formula	space group	case	method	remark	result
Nb<sub>2</sub>Hf<sub>2</sub>CN<sub>3</sub>	P4/mmm	neutral antisite niobium on the hafnium sublattice (next to 2 C and 4 N), 32-atom cell	DFT-r2SCAN	-	mean outward relaxation of the nearest neighbours around the defect 0.018 Å; maximum host-atom displacement Δr<sub>max</sub> 0.048 Å
Pt5PdCu6	P2/m	(001) surface, 19.5 Å film	HSE12s	doubtful: it includes the strain energy of another functional's geometry	surface energy 1.40 J m⁻²
(100) AlSc<sub>2</sub>N<sub>3</sub> surface	P2<sub>1</sub>/m	16.0 Å film	r²SCAN+D3(BJ)	-	surface energy 4.19 J m⁻²
(010) In<sub>2</sub>PdLa<sub>2</sub> surface	C2/m	6.0 Å film	DFT-HSE06	doubtful: it includes the strain energy of another functional's geometry	surface energy 0.91 J m⁻²
(001) ordered In<sub>0.5</sub>Al<sub>0.5</sub>Se surface	C2/c	22.1 Å film	TASK	-	electron affinity (EA) 3.38 eV
pyrochlore indium digermanate	-	manganese on the germanium site, 1 in 8	BEEF-vdW	-	total spin magnetic moment of the cell 3 μ_B; largest local magnetic moment (spin contribution) 2.762 μ_B
TaCuSrS<sub>4</sub>	P2<sub>1</sub>/m	-	DFT-PBEsol	-	formation energy -1.10 eV atom⁻¹
SnAsTe<sub>3</sub>	-	aluminum on the arsenic site in a sheet, 1 in 7	DFT-r2SCAN	-	lattice parameter along the a axis 4.130 Å; thickness between the outermost atoms 7.200 Å; average bond length at the dopant site (6 nearest neighbors) 2.832 Å; relative change in area per atom -0.079 %